Simulation summary

Task: estimate the rev-vdW-DF2 result for monoclinic AgPd3Zn2Si4 [No. 5] (remark: doubtful: it includes the strain energy of another functional's geometry).
Answer: E_form -0.17 eV per atom

Q: What does HSE06 give for C substituting for B (4-fold site) in VB3 [C2/m] (1 in 18)?
A: The electronic DOS in a window of about ±0.4 eV centered on the Fermi energy is 0.102 states/eV per atom.

Task: estimate the r2SCAN+D3(BJ) result for a two-dimensional structure of monoclinic SbSeCl [No. 12] (4 monolayers).
Answer: hole effective mass (harmonic mean over directions) 0.596 m_0

Q: What does r2SCAN+rVV10 give for a neutral F interstitial in TaWSe4 [P-6m2] (24-atom cell, from the pure elements)?
A: The E_f is -1.37 eV.

Q: What does LDA give for the (11-20) facet of hexagonal MgCuP [No. 186] (3.9 Å slab) (remark: doubtful: it includes the strain energy of another functional's geometry)?
A: The surface energy is 1.27 J/m².

Q: What does r2SCAN+rVV10 give for Pb at the Li position (Pb_Li) (site 1 of 2) in rhombohedral NaLi2InF6 [No. 146] (1 out of 8)?
A: The energy of substitution is 5.30 eV.

Task: estimate the SOGGA result for the (100) facet of tetragonal Na3AuO2 [No. 136] (9.7 Å slab) (remark: doubtful: it includes the strain energy of another functional's geometry).
Answer: surface energy 0.53 J/m²

Q: What does r2SCAN+D3(BJ) give for Lu at the Te position (Lu_Te) (site 3 of 3) in monoclinic As2Te3 (1 out of 18)?
A: The theoretical largest energy gap near the Fermi level is 0.542 eV and the theoretical gap between the highest occupied and lowest unoccupied levels is 0.000 eV.
In experiments on undoped As2Te3 (C2/m), the band gap is 1.0 eV (298 K).

Q: What does r2SCAN give for S at the O position (S_O) in rhombohedral AcOH [No. 166] (1 out of 8)?
A: The a-axis length is 4.306 angstrom, the c is 20.83 angstrom, the mean dopant–neighbour distance over the 4 closest atoms is 2.762 angstrom and the relative change in mean atomic volume is 4.855 %.

Task: estimate the HSE06 result for WZnAl2 [I-4m2] (remark: doubtful: it includes the strain energy of another functional's geometry).
Answer: E_form -0.12 eV per atom

Task: estimate the r2SCAN result for Zn2CrAl3O8 [R-3m].
Answer: a-axis length 5.728 angstrom and c 14.25 angstrom

Q: What does SOGGA give for the (001) surface of Zn2WO4 [C2/c] (6.5 Å film) (remark: doubtful: the cells may differ in a second way, such as a distortion that only some of them made, so their differences needn't come from the stated change)?
A: The theoretical band-gap energy is 1.63 eV.

Q: What does SG4 give for the (10-10) facet of trigonal Ni2AgIn [No. 164] (14.6 Å slab) (remark: doubtful: it includes the strain energy of another functional's geometry)?
A: The surface energy is 1.39 J/m².

Q: What does rSCAN give for the (110) facet of tetragonal ordered MgS0.5Se0.5 [No. 122] (12.3 Å slab)?
A: The CBM depth below vacuum is 3.08 eV.

Task: estimate the HSE06 result for the (110) facet of cubic HfAgCuIn [No. 216] (13.8 Å slab) (remark: doubtful: the cells may differ in a second way, such as a distortion that only some of them made, so their differences needn't come from the stated change).
Answer: electronic DOS in a window of about ±0.2 eV centered on the Fermi energy 0.303 states/eV per atom

Q: What does MACE-MPA-0 (machine-learned potential) give for cubic Sc2CoGa [No. 225] (remark: not the ground state)?
A: The modulus of rigidity (Hill average) is 48.35 GPa, the VRH Young's modulus is 123.9 GPa, the C11 is 151.4 GPa, the C12 is 65.82 GPa, the C44 is 52.44 GPa and the νH is 0.281.

Q: What does r2SCAN give for neutral interstitial F (F_i) in orthorhombic Y3ScO6 [No. 36] (40-site supercell)?
A: The largest host-atom relaxation distance is 0.929 angstrom.

Task: estimate the PBEsol+DMFT result for cubic perovskite BaNbO3.
Answer: largest long-lived d-shell local moment in the paramagnetic state 0.205 μ_B and maximum short-time (τ = 0) d-shell moment 1.489 μ_B

Q: What does PBEsol give for Pb substituting for Al (next to 1 Au and 3 Ge) in CaAuAl4Ge2 [R-3m] (1 in 16)?
A: The energy of substitution is 1.24 eV.

Q: What does GAM give for Ta substituting for Hf (14-fold site) in Hf6CoP2 [P31m] (1 in 18)?
A: The energy of substitution is 0.02 eV.

Q: What does HSE06 give for the (11-20) facet of trigonal Ta3TiC2Sn2 [No. 156] (8.0 Å slab)?
A: The work function is 4.01 eV.

Q: What does AM05 give for Ge at the B position (Ge_B) (next to 1 C) in rhombohedral B6C [No. 166] (1 out of 48)?
A: The electronic DOS in a window of about ±0.4 eV centered on the Fermi energy is 0.085 states/eV per atom.

Q: What does PBEsol give for cubic IrBiSe [No. 198]?
A: The median energy of optical transitions is 2.466 eV.

Q: What does BEEF-vdW give for the (101) facet of tetragonal Nb3B2 [No. 127] (8.7 Å slab)?
A: The electronic DOS in a window of about ±0.2 eV centered on the Fermi energy is 0.592 states/eV per atom.

Task: estimate the r2SCAN result for In substituting for Zn in BaZn3P3 [Pm-3n] (1 in 12).
Answer: electronic DOS in a window of about ±0.4 eV centered on the Fermi energy 0.135 states/eV per atom

Q: What does PET-MAD-S 1.6 (machine-learned potential) give for trigonal Ba2SrCd6N6 [No. 162]?
A: The bulk modulus K is 91 GPa.

Task: estimate the LDA result for a neutral S vacancy (site 1 of 4) in Li2CoSnS4 [Pc] (32-atom cell).
Answer: cell spin magnetic moment 12 μ_B and highest spin moment of any atom 2.321 μ_B

Q: What does HSE06 give for the (001) facet of monoclinic CaLaAgTe3 [No. 11] (9.5 Å slab) (remark: doubtful: it includes the strain energy of another functional's geometry)?
A: The surface energy is 0.21 J/m².

Task: estimate the M11-L result for monoclinic ordered GeMgS1.5Te0.5 [No. 8].
Answer: median energy of optical transitions 4.405 eV

Task: estimate the HSE06 result for the (110) facet of tetragonal La2IrPd [No. 123] (7.6 Å slab) (remark: doubtful: it includes the strain energy of another functional's geometry).
Answer: surface energy 0.87 J/m²

Q: What does HSE06 give for orthorhombic SnHg3Se4 [No. 31]?
A: The a-axis length is 8.731 angstrom, the unit cell dimension b is 7.573 angstrom, the c is 7.600 angstrom, the mass density is 6.850 g/cc, the mean distance to the closest neighbouring atom is 2.687 angstrom and the separation of the closest pair of atoms is 2.650 angstrom.

Task: estimate the HSE06 result for Ru at the Ir position (Ru_Ir) in tetragonal IrNi2Ge [No. 123] (1 out of 8).
Answer: electronic DOS in a window of about ±0.4 eV centered on the Fermi energy 0.479 states/eV per atom